At the r2SCAN+rVV10 level, a top Hf atom (originally bonded to 6 F) carrying 1 H (the surface has 1 F fewer) on HfF4(-111) (1.78 nm² cell) shows a Bader charge of the Hf atom of 2.82 e, an outward displacement of the Hf atom of -0.17 Å, a minimum bond length of the Hf atom to the surface of 2.05 Å and a number of bonds still linking the Hf atom to the surface of 3.
At the r2SCAN+rVV10 level, a top Hf atom (originally bonded to 6 F; already out on the surface, 6.3 Å from its lattice site) carrying 3 Me2amd (the surface has 3 F fewer; Me2amd = N,N'-dimethylacetamidinate) on HfO₂(-111) (monoclinic, fluorinated surface, 18.3 F/nm²) (surface: rebuilt, cell area: 1.31 nm²) (remark: the surface has many rebuilt forms, and lower ones may exist; the surface is metastable, as it has a lower form) shows a Bader charge of the Hf atom of 2.65 e, a Σq_Bader over the ligands of -1.61 e, an outward displacement of the Hf atom of 0.07 Å, a minimum bond length of the Hf atom to the surface of 2.18 Å and a number of bonds still linking the Hf atom to the surface of 2.